Calculated properties

BaRh$_{2}$In in R-3m / r2SCAN+D3(BJ) / energy of formation -0.36 eV per atom
Ca$_{3}$Sc$_{2}$O$_{6}$ in I4/mmm / DFT-PBEsol / lowest optical phonon at the zone centre (negative if imaginary) -108.1 cm⁻¹ / mean electronic relative permittivity 4.149 / long-wavelength refractive index (mean over directions) 2.037 / birefringence (extraordinary less ordinary index) -0.008
Ag2ZnGeS2Se2 in Fmm2, No. 42 / DFT-r2SCAN / volume 23.1 Å³ per atom
CaAl$_{2}$Se$_{4}$ in I422 / DFT-PBEsol / volume 24.3 Å³ per atom